DFT results

C replacing Si at the coincidence heterointerface of the tetragonal polymorph of MoSi2, (110) face, and the Ti-terminated (111) face of TiN, one solute atom per 0.71 nm², matched at 4:9 surface cells, rotated by 0.1°, TiN strained by 0.9% and 0.6%; RPBE (remark: not checked against measurements; an idealized interface, with no sites tried inside the TiN; the solute relaxes over 1 Å off that site); lowest segregation energy, referenced to a substitutional site in bulk MoSi2 (negative values favour segregation): -1.79 eV
Sn substituting for Mo at the (112)[1-10] symmetric tilt grain boundary in C11b MoSi2, substituting on the most compressed Mo site, one solute atom per 0.82 nm²; DFT (r2SCAN) (remark: not checked against measurements; the solute relaxes over 1 Å off that site); energy change on moving the solute from a substitutional site in bulk MoSi2 to the segregation site: -1.73 eV
Si substituting for Mo at the coincidence interface of tetragonal MoSi2(110) with N-terminated WC-type TaN(0001), one antisite atom per 0.71 nm², matched at 4:9 surface cells, rotated by 0.1°, TaN strained by 2.8% and 2.5%; DFT-PBEsol (remark: not checked against measurements; an idealized interface, with no sites tried inside the TaN); lowest segregation energy, referenced to a substitutional site in bulk MoSi2 (negative values favour segregation): -4.78 eV
B substituting for Si at the coincidence interface of tetragonal MoSi2(110) with β-Si3N4(0001), substituting for Si 1.9 Å from the interface plane, one solute atom per 0.53 nm², matched at 3:1 surface cells, rotated by 29.9°, Si3N4 strained by 3.1% and 2.8%; DFT (r2SCAN) (remark: not checked against measurements; an idealized interface, with no sites tried inside the Si3N4; the solute relaxes over 1 Å off that site); energy change on moving the solute from a substitutional site in bulk MoSi2 to the segregation site: -0.44 eV
Cl substituting for Mo at the coincidence interface of tetragonal MoSi2(110) with N-terminated wurtzite AlN(000-1), substituting on the most open Mo site, one solute atom per 0.71 nm², matched at 4:9 surface cells, rotated by 0.1°, AlN strained by -2.8% and -3.1%; DFT (r2SCAN) (remark: not checked against measurements; an idealized interface, with no sites tried inside the AlN; the solute relaxes over 1 Å off that site); energy change on moving the solute from a substitutional site in bulk MoSi2 to the segregation site: -3.14 eV
B substituting for Si at the coincidence interface of tetragonal MoSi2(110) with Si-terminated 3C-SiC(111), substituting for Si 1.0 Å from the interface plane, one solute atom per 0.71 nm², matched at 4:9 surface cells, rotated by 0.1°, SiC strained by -2% and -2.3%; DFT (r2SCAN) (remark: not checked against measurements; an idealized interface, with no sites tried inside the SiC); energy change on moving the solute from a substitutional site in bulk MoSi2 to the segregation site: -0.08 eV
Cl substituting for Mo at the coincidence interface of tetragonal MoSi2(110) with bcc Ta(110), substituting on the most compressed Mo site, one solute atom per 1.06 nm², matched at 3:7 surface cells, rotated by 24.7°, Ta strained by 1.4% and -3.1%; DFT (r2SCAN) (remark: not checked against measurements; an idealized interface, with no sites tried inside the Ta; a lower, rearranged form isn't counted); energy change on moving the solute from a substitutional site in bulk MoSi2 to the segregation site: -0.33 eV
Mo substituting for Si at the coincidence interface of tetragonal MoSi2(110) with Ti(0001), substituting on the most open Si site, one antisite atom per 0.71 nm², matched at 4:9 surface cells, rotated by 0.1°, Ti strained by 2.8% and 2.5%; DFT (r2SCAN) (remark: not checked against measurements; an idealized interface, with no sites tried inside the Ti; an atom of the other material was displaced; the antisite atom relaxes over 1 Å off that site); energy change on moving the solute from a substitutional site in bulk MoSi2 to the segregation site: -2.68 eV
Si substituting for Mo at the coincidence interface of tetragonal MoSi2(110) with two sheets of graphene, one antisite atom per 0.71 nm², matched at 4:13 surface cells, rotated by 13.9°, graphene strained by 2.1% and 1.8%; r2SCAN+rVV10 (remark: not checked against measurements; an idealized interface, with no sites tried inside the graphene); lowest segregation energy, referenced to a substitutional site in bulk MoSi2 (negative values favour segregation): -4.52 eV
B substituting for Si at the metastable form of the coincidence interface of tetragonal MoSi2(110) with O-terminated α-quartz SiO2(0001), substituting for Si 0.6 Å from the interface plane, towards the SiO2, one solute atom per 1.59 nm², matched at 9:7 surface cells, rotated by 19°, SiO2 strained by 4.4% and 4%; DFT (r2SCAN) (remark: not checked against measurements; an idealized interface, with no sites tried inside the SiO2; the partner has distorted; the clean interface may be only metastable; the host has moments that may be an artifact); energy change on moving the solute from a substitutional site in bulk MoSi2 to the segregation site: -0.83 eV